| Formula | Symmetry | Method | Remark | Energy of mixing from Cr2FeAl and Re2FeAl in the Pmmm structure [meV/atom] |
|---|---|---|---|---|
| orthorhombic Cr3ReFe2Al2 | Fmmm, No. 69 | PBEsol | doubtful: the cell and its end members may not have kept one structure | -39.40 |
| orthorhombic CrReFeAl | Pmmm, No. 47 | AM05 | doubtful: it includes the strain energy of another functional's geometry | -8.862 |